Si0.5Ge0.5(100)-(2×1), with one Cl on each dimer atom versus amorphous SiO2 with 4.1 OH per nm², initial uptake of (tert-butyl)phosphine with no inhibitor, precursor at 10 Pa
functional: transition-state theory on optB88-vdW//r2SCAN+rVV10 (no better than guessing on published processes)
remark: r2SCAN+rVV10 missed its lab check on sticking probabilities; first steps on ideal surfaces, not a film's selectivity; one patch of a glass that a learned potential made; the slab has a lower form; this approach missed its lab check on selectivity; uptake on Cl-terminated SiGe may be too low; uptake on SiO2 may be too low
decimal logarithm of the uptake-rate ratio Cl:SiGe to SiO2 at 600 °C: 9.1